Calculated properties

Formula & System & Theory & Remark & Thermochemical onset at 0 K [eV] \\
\hline
gas-phase dissociative ionization e⁻ + V(vinyl)Cl3 → V(vinyl)Cl2⁺ + Cl + 2 e⁻ & - & B2GP-PLYP-D3(BJ)//ωB97X-D3(BJ) & not checked against measurements; a ground state's spin is unsure & 11.44 \\
gas-phase dissociative ionization e⁻ + ZrEtCl3 → ZrEtCl2⁺ + Cl + 2 e⁻ & - & CCSD(T)//ωB97X-D3(BJ) & not checked against measurements & 11.89 \\
gas-phase dissociative electron attachment e⁻ + GeCl3(OSiMe3) → GeCl2(OSiMe3) + Cl⁻ & - & PBE0-D3(BJ)//ωB97X-D3(BJ) & not checked against measurements & 0.32 \\
gas-phase ion-pair formation e⁻ + i-C4H10 → tBu⁺ + H⁻ + e⁻ & parent molecule: isobutane & CCSD(T)//ωB97X-D3(BJ) & not checked against measurements & 10.18 \\